DFT results

MACE-MPA-0 (machine-learned potential) gives O substituting for P (9-fold site) in MgRh6P4 (space group P-6m2) (1 in 12) an energy of substitution of 3.6 eV.

PBE predicts that a (001) surface slab of MgTe (approx. thickness 12 Å, S instead of the outermost Te) has a mean NN distance of 2.622 Å, a thickness d from the bottommost to the topmost atom of 8.761 Å and a first-neighbor distance from a substitutional site to the film's host atoms of 2.482 Å.